[GGA-PBE] In3As2Sb (Pm): formation enthalpy = -0.2 eV atom⁻¹
[r2SCAN+D3(BJ)] Nb3ReS4Se4 (P3m1, no. 156), (0001) plane strained biaxially by +2%, remaining dimensions unchanged: mean nearest-neighbour (NN) spacing = 2.506 Å, shortest Se–neighbor distance in the first coordination shell = 2.533 Å, longest center-to-vertex distance in the Se coordination polyhedron = 2.617 Å